DFT results

At the HSE06 (VASP, on relaxed structures, arrangements: 3, force limit: 0.1, test path: True) level, the P jump between two O neighbors of Si⁴⁺ in amorphous SiO2 (structure A, around site 79, Si-O-Si = 137° and 138°) shows a diffusion barrier of 1.28 eV.